Crystal, Case, Method, Remark, "Zn 1s binding energy shift without final-state effects, relative to the Zn average in the defect-free film [eV]", "Initial-state contribution to the Zn 1s binding energy shift, referenced to the same atom with no defect present [eV]"
amorphous indium zinc oxide with an atomic In:Zn ratio of 1:5, "Zn atom (bonded to 4 O; 3.73 Å from the defect) at an O vacancy (charge +2; the missing O was bonded to 4 Zn; nearest metals Zn at 1.9 Å, Zn at 2.2 Å, Zn at 2.5 Å, Zn at 2.5 Å and Zn at 3.3 Å)", r2SCAN, "not checked against measurements; a learned potential made the glass; without the cell's charged background, about 0.2 eV higher per unit of positive charge; with the core hole its sign may differ", 0.07, -0.09